Computed values

## HZO [No. 7], (Al_Zr–Ga_Hf) defect complex, ordered alloy
hybrid DFT (HSE06) results
binding energy of the complex (energy cost of separating the pair) for EF = Ev + Eg/2: 0.14 eV

## bixbyite scandium oxide, (F_O–V_O) defect complex
DFT (r2SCAN) results
binding energy of the complex (energy cost of separating the pair) for (F_O-V_O)^{+3} from F_O^{+1} + V_O^{+2}: -0.41 eV
binding energy of the complex (energy cost of separating the pair) for (F_O-V_O)^{+2} from F_O^{+1} + V_O^{+1}: -0.21 eV
binding energy of the complex (energy cost of separating the pair) for (F_O-V_O)^{+1} from F_O^{+1} + V_O^{0}: 0.02 eV
binding energy of the complex (energy cost of separating the pair) for (F_O-V_O)^{0} from F_O^{0} + V_O^{0}: 0.25 eV
binding energy of the complex (energy cost of separating the pair) for (F_O-V_O)^{-1} from F_O^{-1} + V_O^{0}: 0.21 eV